Calculated properties

Compound, Symmetry, Case, Functional, Remark, top zone-centre optical mode [1/cm]
Sr2V2O7, Cmcm, -, MACE-MPA-0+D3(BJ) (machine-learned potential), without LO-TO splitting, 862
Mn2Au4Pd3, C2/m, -, PET-OMat-S (machine-learned potential), not the ground state; without LO-TO splitting, 175
FeTi2S4, "Fd-3m, no. 227", -, SevenNet-l3i5 (machine-learned potential), not the ground state; without LO-TO splitting, 411
Ta6InBi, "Pm-3, no. 200", -, DFT (PBEsol), without LO-TO splitting, 183
BeMn4Se3Te2, Imm2, -, SevenNet-l3i5 (machine-learned potential), not the ground state; without LO-TO splitting, 422
SiH8, I-4m2, at 1 GPa, HSE06+D3, without LO-TO splitting, 4340
C10H10Cl4N2Pt, "C2/m, no. 12", at 2 GPa, HSE06+D3(BJ), without LO-TO splitting, 3296
Ir5InAl4, "P4/mmm, no. 123", -, HSE06 hybrid DFT, without LO-TO splitting, 462